Computed values

(338)[1-10] STGB in C11b MoSi2 by r2SCAN meta-GGA (remark: not checked against measurements) -> work of separation of the interface 3.02 J/m²
Σ83 (735)[11-2] symmetric tilt grain boundary in diamond-cubic C by HSE06 hybrid DFT (remark: not checked against measurements; the cut leaves faces that lie above the crystal's plain ones) -> work of separation of the interface 8.25 J/m²
(11-26) symmetric tilt boundary about the [1-100] axis in hexagonal close-packed Os by DFT (PBEsol) (remark: not checked against measurements) -> work of separation of the interface 5.98 J/m²
the Σ19 (331)[1-10] symmetric tilt grain boundary in rock-salt TaC by RPBE (remark: not checked against measurements) -> work of separation of the interface 4.15 J/m²